DFT results

Formula	Space group	System	Functional	Remark	Result
Ru(0001)-(2×2) with 0.25 ML of O in hcp sites	-	O atom (bonded to Ru, and to 2 Ru of the surface) of intact adsorbed RuO4, areal coverage of 0.99 per square nanometer	r2SCAN ΔSCF on r2SCAN+rVV10 geometries	not checked against measurements; partly dissociated, with a bond stretched by over 18%; at best metastable, as a reacted form is lower	O 1s binding energy shift relative to O bonded to Ru in gas-phase RuO4 (work function of the adsorbate-free surface added) -4.22 eV; initial-state component of the O 1s binding energy shift with respect to O bound to Ru in gaseous RuO4, vacuum-referenced by adding the adsorbate-free surface's work function -0.85 eV; final-state term of ΔBE(O 1s) vs. O bonded to Ru in gas-phase RuO4, after adding the work function Φ of the adsorbate-free surface -3.37 eV
amorphous multicomponent oxide with In, Ga and Zn cations in a mole ratio of 3:1:1	-	O atom (neighbours Ga at 1.83 Å (which has 4 O), Ga at 1.89 Å (5 O), Zn at 1.97 Å (5 O)), quenched structure 4, no defects	LAK ΔSCF on r2SCAN geometries	not checked against measurements; a learned potential made the glass	XPS chemical shift ΔEb of the O 1s level relative to its mean in the defect-free film 0.32 eV
Si(001)/SiO2/Al2O3 stack	-	O atom (bonded to 4 Al at 1.77 to 2.02 Å; 2.7 Å into the amorphous Al2O3 from the SiO2/Al2O3 interface nearest the channel's lower face) in a stack	r2SCAN ΔSCF on HSE06 geometries	atoms' shifts narrowly missed their lab check; one small model of the interface; includes this model's interface dipole	O 1s XPS chemical shift referenced to the mean line in the interior of the amorphous SiO2 above the channel -0.34 eV
SiO2/Si(001) (model 2)	-	O atom (bonded to 2 Si at 1.61 to 1.62 Å with an angle of 133°; 2.2 Å from the defect's centre; 5.2 Å into the amorphous SiO2 from the interface) at an O vacancy (charge 0; 3.9 Å into the amorphous SiO2 from the interface) in a stack	r2SCAN ΔSCF on HSE06 geometries	atoms' shifts narrowly missed their lab check; one small model of the interface	defect-induced shift in the O 1s binding energy of the same atom -0.14 eV
amorphous SiO2 on amorphous InGaZnO4 (model 2)	-	O atom (bonded to 2 Si at 1.60 to 1.62 Å with an angle of 159°; 2.1 Å from the defect's centre; 2.5 Å into the amorphous SiO2 from the interface) at an O vacancy (charge 0; 0.4 Å into the amorphous SiO2 from the interface) in a stack	HSE06 ΔSCF	atoms' shifts narrowly missed their lab check; one small model of the interface; includes a wider rearrangement of the stack; includes this model's interface dipole	oxygen 1s binding energy minus its average over the interior of the amorphous InGaZnO4 lacking the defect 1.57 eV
SiO2 on Si3N4	-	O atom (bonded to 2 Si at 1.61 to 1.67 Å with an angle of 125°; 2.3 Å from the defect's centre; 0.8 Å into the amorphous Si3N4 from the interface) at a Si dangling bond (backed by two N and one O) with added Cl (charge 0; 0.1 Å into the amorphous SiO2 from the interface) in a stack	PBEsol ΔSCF on HSE06 geometries	atoms' shifts narrowly missed their lab check; one small model of the interface	defect-induced shift in the O 1s binding energy of the same atom 0.27 eV; O 1s ΔBE, initial-state part (with defect minus without, same atom) 0.29 eV; final-state term of ΔEB(O 1s) relative to the same atom in the defect-free model -0.02 eV
bare TiSi2 (001) substrate (C54 phase)	-	O atom (in OH; bonded to H, and to Ti of the surface; accepting an H bond from O) of reacted H2O2 (split into OH (on Ti) and OH (on Si and Ti)), areal coverage of 0.64 per square nanometer	RPBE ΔSCF on r2SCAN+rVV10 geometries	not checked against measurements; the thin slab distorts; the surface is metastable, as it has a lower form; other products may be lower	ΔEB(O 1s) relative to H2O2(g) (O bound to H and O) after adding Φ of the adsorbate-free surface -5.90 eV
orthorhombic Hf0.5Zr0.5O2 between TiN(111) electrodes with 5.6 more O per nm²	-	O atom (bonded to 2 Zr at 2.08 to 2.28 Å and 2 Hf at 2.16 to 2.21 Å; 2.4 Å from the defect's centre; 4.1 Å into the orthorhombic Hf0.5Zr0.5O2 from the electrode's outer plane that the polarization points away from) at an O vacancy (3.8 Å into the orthorhombic Hf0.5Zr0.5O2 from the electrode's outer plane that the polarization points away from) in a stack	LAK ΔSCF on r2SCAN geometries	atoms' shifts narrowly missed their lab check; one small model of the interface; the oxide has a head-to-head domain wall	defect-induced shift in the O 1s binding energy of the same atom 0.07 eV
HfSiO4 on Si(001)	-	O atom (bonded to 1 Si at 1.62 Å and 1 Hf at 1.97 Å with an angle of 136°; 7.4 Å into the amorphous HfSiO4 from the interface) in a stack	PBEsol ΔSCF on HSE06 geometries	atoms' shifts narrowly missed their lab check; one small model of the interface	core-level shift (CLS) of O 1s from its mean binding energy at interior sites of the amorphous HfSiO4 0.09 eV; initial-state (IS) term of the O 1s core-level shift (CLS) with the mean line inside the amorphous HfSiO4 taken as zero 0.05 eV; electronic relaxation contribution to the O 1s BE shift from the average over interior oxygen atoms of the amorphous HfSiO4 0.04 eV
orthorhombic Hf0.5Zr0.5O2(100)/amorphous SiO2 stack	-	O atom (bonded to 2 Hf at 2.09 to 2.10 Å and 1 Zr at 2.21 Å; 2.5 Å from the defect's centre; 5.5 Å into the orthorhombic Hf0.5Zr0.5O2 from the interface) at an O vacancy (charge +2; 3.0 Å into the orthorhombic Hf0.5Zr0.5O2 from the interface) in a stack	PBEsol ΔSCF on HSE06 geometries	atoms' shifts narrowly missed their lab check; one small model of the interface; the alloy is an ordered stand-in	defect-induced shift in the O 1s binding energy of the same atom 0.51 eV; O 1s ΔBE, initial-state part (with defect minus without, same atom) 0.58 eV; final-state term of ΔEB(O 1s) relative to the same atom in the defect-free model -0.07 eV
monoclinic HfO2	P21/c	Al on Hf's site, charge -1, atom: O with 3 Hf at 2.05 to 2.10 Å, 2.8 Å from the defect	HSE06 ΔSCF on r2SCAN geometries	such values missed their lab check	O 1s BE shift referenced to the same crystallographic site in the pristine host -0.90 eV; O 1s core-level shift with respect to the site-averaged pristine bulk value -0.64 eV
Al2O3-covered Al0.25Ga0.75N(0001)	-	O atom (bonded to 3 Al at 1.83 to 1.90 Å; 2.5 Å from the defect's centre; 1.3 Å into the amorphous Al2O3 from the interface at the N face (000-1) of Al0.25Ga0.75N) at an O vacancy (charge 0; 3.2 Å into the amorphous Al2O3 from the interface at the N face (000-1) of Al0.25Ga0.75N) in a stack	r2SCAN ΔSCF on HSE06 geometries	atoms' shifts narrowly missed their lab check; one small model of the interface; the glass has partly ordered	defect-induced shift in the O 1s binding energy of the same atom -0.04 eV